DFT results

* Zr3RhO (space group Cmcm): r²SCAN perceptual lightness L* 78, a* value -3, CIELAB b* (+ yellow, − blue) 5, C* value in CIELAB color space 5
* C2H6BiN9OS (space group P-1): r²SCAN with spin–orbit coupling bandgap (r2SCAN, SOC included) 2.54 eV